Q: What does r2SCAN+rVV10 give for RbTlSe (P3m1)?
A: The G is 7 GPa and the Young's modulus is 20 GPa.

Q: What does r2SCAN give for Ti4TaP5 (titanium tantalum phosphide) (#166)?
A: The G is 86 GPa and the Young's modulus is 217 GPa.

Q: What does r2SCAN give for cesium hexafluorobismuthate (#216)?
A: The G is 1 GPa and the Young's modulus is 2 GPa.

Task: estimate the r2SCAN result for CeRu3B2 (cerium ruthenium boride) (#191).
Answer: G 111.2 GPa and Young's modulus 289 GPa